Simulation summary

rhombohedral Ge5O25As6 (R-3)
functional: r2SCAN meta-GGA
ΔEf: -1.45 eV atom⁻¹

trigonal Al3GeSeS (P3m1)
functional: r2SCAN meta-GGA
ΔEf: -0.52 eV atom⁻¹